Within DFT (r2SCAN), orthorhombic-II hafnium oxide (uniaxial [010] strain of -1%) is found to have a longest Hf bond length in the first coordination shell of 2.540 Å and a mean ε_trans of 0.245 %. Within DFT (r2SCAN), orthorhombic Hf2TiCoV4Ge4 (Amm2, #38) is found to have a longest Hf bond length in the first coordination shell of 2.663 Å. Within r2SCAN+D3(BJ), HfZrSe2Te2 (C2/m) (-0.8% biaxial strain in the (100) plane) is found to have a longest Hf bond length in the first coordination shell of 2.865 Å and a (100) out-of-plane strain of 0.349 %. Within DFT (r2SCAN), monoclinic ordered CaHf0.5Zr0.5Sb0.5P1.5 (Pm, #6) (+1% (001) biaxial strain) is found to have a longest Hf bond length in the first coordination shell of 2.891 Å and a (001) out-of-plane strain of -0.786 %. Within DFT (r2SCAN), orthorhombic HfAl5 (Cmmm, #65) is found to have a longest Hf bond length in the first coordination shell of 2.921 Å. Within hybrid DFT (HSE06), monoclinic K2PbHfTe4 (P2/m, #10) (at 2 GPa) is found to have a longest Hf bond length in the first coordination shell of 2.938 Å and a relative volume variation of -5.955 %. orthorhombic Hf3PbO8 (Immm, #71) (-2% (001) biaxial strain) was studied in DFT (r2SCAN), where its longest Hf bond length in the first coordination shell equals 2.086 Å and its (001) out-of-plane strain equals 0.808 %. monoclinic Hf2SnSSe5 (Cm, #8) (uniaxial [010] strain of +1%) was studied in r2SCAN+D3(BJ), where its longest Hf bond length in the first coordination shell equals 2.720 Å and its mean ε_trans equals -0.242 %.